Computed values

When Al(NMe2)3 adsorbed on Si(100)-(2×1), with one H on each dimer atom (coverage 0.85 per nm², reacted: AlC6H19N3 (with H from the surface, on Si)) is calculated with RPBE-D3//r2SCAN+rVV10 (remark: not checked against measurements; counts from the monomer, though the vapour can be largely dimers; other products may be lower), the reactive adsorption energy relative to the gas-phase molecule (negative = exothermic) is -1.40 eV.
We ran ωB97M-V//r2SCAN+rVV10 on O2 adsorption on Ge(100)-2×1 with a single Cl on each atom of every dimer (coverage 0.78 per nm², reacted: 2 of its O on 1 Ge, inserted into a surface bond, and in the surface 1 Ge-Ge bond opened) (remark: not checked against measurements; other products may be lower) and found that its reactive adsorption energy relative to the gas-phase molecule (negative = exothermic) is -1.42 eV.
We ran HSE06-D3//r2SCAN+rVV10 on Pt(MeCp)Me3 adsorbed on bare Si0.5Ge0.5(100), with buckled dimers (p(2×2)) (coverage 0.82 per nm², reacted: split into PtC8H13 (on Ge and Si) and CH3 (on Si), 4 Pt-C bonds opened) (remark: the same calculation in r2SCAN+rVV10 missed its lab check; one random arrangement of the alloy; other products may be lower) and found that its reactive adsorption energy relative to the gas-phase molecule (negative = exothermic) is -3.04 eV.
When adsorbed HF on the hydroxylated (-111) surface of monoclinic ZrO2, with 4.5 bridging OH groups per nm² (coverage 0.75 per nm², reacted: split into F (on Zr) and H (on O), 1 F-H bond opened) is calculated with r2SCAN+rVV10 (remark: not checked against measurements; other products may be lower), the reactive adsorption energy relative to the gas-phase molecule (negative = exothermic) is -1.77 eV.
We ran rev-vdW-DF2//r2SCAN+rVV10 on SiHMe3 adsorbed on bare α-Al2O3(0001) (coverage 0.73 per nm², reacted: split into SiC2H7 (on Al and O) and CH3 (on Al), 1 Si-C bond opened) (remark: not checked against measurements; other products may be lower) and found that its reactive adsorption energy relative to the gas-phase molecule (negative = exothermic) is -1.10 eV.
When trisilylamine adsorbed on bare MgO(100) (coverage 0.71 per nm², reacted: 2 of its Si on 1 O, its N on 1 Mg, 3 of its H on 1 Mg, rearranged, and in the adsorbate 1 Si-H bond opened and 1 Si-H bond formed) is calculated with r2SCAN+rVV10 (remark: not checked against measurements; other products may be lower), the reactive adsorption energy relative to the gas-phase molecule (negative = exothermic) is -1.52 eV.
We ran rev-vdW-DF2//r2SCAN+rVV10 on adsorbed H2Se on the hydroxylated (-111) surface of monoclinic HfO2, with 2.3 terminal and 2.3 bridging OH groups per nm² (coverage 0.76 per nm², reacted: split into SeH (on Hf) and H (on O), 1 Se-H bond opened) (remark: not checked against measurements; other products may be lower) and found that its reactive adsorption energy relative to the gas-phase molecule (negative = exothermic) is -0.98 eV.
When XeF2 on the hydroxylated (111) surface of cubic bixbyite Y2O3, 3.1 bridging OH nm⁻² (coverage 0.52 per nm², reacted: split into Xe (on Y) and 2 × F (on Y), 2 Xe-F bonds opened) is calculated with HSE06-D3//r2SCAN+rVV10 (remark: not checked against measurements; other products may be lower), the reactive adsorption energy relative to the gas-phase molecule (negative = exothermic) is -3.90 eV.
When atomic F adsorbed on α-cristobalite SiO2(101) with 4.9 single silanols per nm² (coverage 0.61 per nm², reacted: HF (with H from the surface, unbound)) is calculated with ωB97M-V//r2SCAN+rVV10 (remark: the same calculation in r2SCAN+rVV10 missed its lab check; other products may be lower), the reactive adsorption energy relative to the gas-phase molecule (negative = exothermic) is -0.93 eV.
When adsorption structure of O3 on bare, non-hydroxylated β-Mo2N(001) (coverage 0.69 per nm², reacted: split into 3 × O (on Mo), 2 O-O bonds opened) is calculated with r2SCAN+rVV10 (remark: this method missed its lab check; the surface is metastable, as it has a lower form; other products may be lower), the reactive adsorption energy relative to the gas-phase molecule (negative = exothermic) is -11.73 eV.
We ran vdW-DF2 on HfCl4 adsorbed on bare IrO2(110) (coverage 0.83 per nm², reacted: split into HfCl3 (on Ir and O) and Cl (on Ir), 1 Hf-Cl bond opened) (remark: the same calculation in r2SCAN+rVV10 missed its lab check; the thin slab distorts; other products may be lower) and found that its reactive adsorption energy relative to the gas-phase molecule (negative = exothermic) is -4.16 eV.
When XeF2 on an otherwise clean Ir(111) surface (coverage 0.98 per nm², reacted: split into Xe (on Ir) and 2 × F (on Ir), 2 Xe-F bonds opened) is calculated with vdW-DF2 (remark: the same calculation in r2SCAN+rVV10 missed its lab check), the reactive adsorption energy relative to the gas-phase molecule (negative = exothermic) is -3.70 eV.
We ran vdW-DF2 on Si2Cl6 adsorbed on W(110), with half a layer of O in threefold hollows (2×1) (coverage 0.88 per nm², reacted: split into Si2Cl4 (on O and W) and 2 × Cl (on W), 2 Si-Cl bonds opened) (remark: not checked against measurements; other products may be lower) and found that its reactive adsorption energy relative to the gas-phase molecule (negative = exothermic) is -1.19 eV.
We ran r2SCAN+rVV10 on adsorption structure of Si2Cl6 on bare, non-hydroxylated β-Ga2O3(010) (coverage 0.73 per nm², reacted: split into Si2Cl4 (on O) and 2 × Cl (on Ga), 2 Si-Cl bonds opened) (remark: not checked against measurements; the surface is metastable, as it has a lower form; other products may be lower) and found that its reactive adsorption energy relative to the gas-phase molecule (negative = exothermic) is -5.37 eV.
When Cl2 adsorbed on bare NiSi(010), in the setting Pnma, whose b is the shortest axis (coverage 0.89 per nm², reacted: split into 2 × Cl (on Si), 1 Cl-Cl bond opened) is calculated with RPBE (remark: not checked against measurements; the thin slab distorts; the surface is metastable, as it has a lower form), the reactive adsorption energy relative to the gas-phase molecule (negative = exothermic) is -4.24 eV.
When trisilylamine adsorbed on bare NiAl(110) (coverage 1.08 per nm², reacted: split into Si3NH7 (on Al and Ni) and 2 × H (on Ni), 2 Si-H bonds opened) is calculated with vdW-DF2 (remark: the same calculation in r2SCAN+rVV10 missed its lab check; other products may be lower), the reactive adsorption energy relative to the gas-phase molecule (negative = exothermic) is 0.07 eV.